DFT results

At the PBE+D3 level, Li3AuBr4 (I4/mmm) (remark: doubtful: it includes the strain energy of another functional's geometry) shows a formation energy per atom of -1.3 eV per atom.
According to PBE, B2 LuMg (Pm-3m) has an incompressibility of 45 GPa.
At the r2SCAN+D3(BJ) level, GaInSSe (No. 160) ([11-20] axis strained uniaxially by -3%) shows a ⟨ε⊥⟩ of 0.745 %.
At the EAM (force field) level, CuTi2W2 (No. 8) (remark: doubtful: it relaxed to a cell whose proportions differ from the given one's by over 8%) shows a lowest optical-branch frequency at the BZ center (negative for an imaginary mode) of 115.7 cm^-1.